formula  system  functional  remark  quadrupole coupling C_Q of ⁶⁷Zn [MHz]
InGaZnO4 in the amorphous state  Zn atom (bonded to 4 O; 2.53 Å from the defect) at interstitial H (charge -1; as a hydroxyl; nearest metals Zn at 2.3 Å, Zn at 2.5 Å, Zn at 2.6 Å, In at 2.7 Å and Ga at 3.3 Å)  HSE06 on r2SCAN geometries  such values missed their lab check; a learned potential made the glass; it may ionize in a larger cell; metals trap two of the electrons, and in HSE06 such forms are almost never as stable as charge +1  -15.5